r2SCAN run on orthorhombic TiGd2O5 (remark: without LO-TO splitting) finished: top optical phonon = 852 cm⁻¹
r2SCAN run on magnesium zinc oxide Mg2ZnO3 (#36) (remark: without LO-TO splitting) finished: top optical phonon = 561 cm⁻¹
r2SCAN+U run on CaMn3C4O12 (#155) (remark: has imaginary modes; without LO-TO splitting) finished: top optical phonon = 1472 cm⁻¹
r2SCAN run on LiCl·H2O (#63) (remark: without LO-TO splitting) finished: top optical phonon = 3520 cm⁻¹
r2SCAN run on intermetallic Ir5Sn7 (#107) (remark: without LO-TO splitting) finished: top optical phonon = 225 cm⁻¹
r2SCAN run on calcium hafnium zirconium nitride Ca2HfZrN4 (#10) (remark: without LO-TO splitting) finished: top optical phonon = 631 cm⁻¹
r2SCAN run on KIrF6 (R-3) (remark: without LO-TO splitting) finished: top optical phonon = 661 cm⁻¹
r2SCAN run on intermetallic FeAl2 (#70) (remark: without LO-TO splitting) finished: top optical phonon = 494 cm⁻¹
r2SCAN run on lanthanum palladium iridium oxide LaPdIrO6 (#163) (remark: without LO-TO splitting) finished: top optical phonon = 693 cm⁻¹
r2SCAN run on strontium tungsten oxide Sr2WO5 (#63) (remark: has imaginary modes; without LO-TO splitting) finished: top optical phonon = 821 cm⁻¹
r2SCAN run on barium calcium bismuth oxide BaCa2Bi2O7 (#139) (remark: has imaginary modes; without LO-TO splitting) finished: top optical phonon = 499 cm⁻¹
r2SCAN run on ScBi2O4Cl (#123) (remark: has imaginary modes; without LO-TO splitting) finished: top optical phonon = 578 cm⁻¹
r2SCAN run on copper tantalum oxide CuTaO3 (#12) (remark: without LO-TO splitting) finished: top optical phonon = 924 cm⁻¹
r2SCAN+rVV10 run on LaTl2P2S7 (#12) (remark: has imaginary modes; without LO-TO splitting) finished: top optical phonon = 621 cm⁻¹
r2SCAN run on half-Heusler NiTmSb (remark: without LO-TO splitting) finished: top optical phonon = 182 cm⁻¹
r2SCAN run on yttrium aluminum nitride YAl7N8 (#8) (remark: without LO-TO splitting) finished: top optical phonon = 777 cm⁻¹